DFT results

HfWCo (space group Fmmm), (110) surface, 6.4 Å film; DFT-PBEsol; γ_surf: 2.82 J/m^2
lanthanum manganese silicide (LaMn2Si2) (space group #139), (101) surface plane, 3.8 Å film; DFT-PBE; γ_surf: 1.71 J/m^2
strontium zirconium tin oxide (Sr3Zr2SnO9) (space group #65); rigid-ion Morse (force field); volume: 14.1 Å^3/atom
beta-GaAlO3 (space group C2/m), (100) surface, 6.0 Å film; HSE06@PBE; ionization energy: 8.56 eV